Task: estimate the DFT-r2SCAN result for Al2MoO6 (space group P42/mnm).
Answer: κ_L along the highest-κ direction at 600 K (r2SCAN, BTE) 5.80 W/(m K)

Q: What does Boltzmann equation in the hybrid HSE06 give for NiVO4 (space group #12) (temperature: 300)?
A: The mode-averaged relative phonon linewidth ⟨Γ/ω⟩ (HSE06 + BTE, 300 K) is 1.50 % and the relative coherence contribution to the lattice thermal conductivity at 300 K (BTE, HSE06) is 3.00 %.

Q: What does r2SCAN+U give for Ca2GeVO6 (space group #14)?
A: The K_0 is 194 GPa.

Task: estimate the Boltzmann equation in r2SCAN result for Cu2AlSe3 (space group #9) (remark: without scattering by electrons; metallic, and in good metals electrons carry most of the heat; the lattice part leaves out scattering by electrons, so may be too high).
Answer: κ_L,max/κ_L,min at 300 K (r2SCAN, BTE) 1.15, lattice thermal conductivity along the least conductive direction at 300 K (BTE, r2SCAN) 7.62 W/(m K) and average κ_L at 300 K (BTE, r2SCAN) 8.06 W/(m K)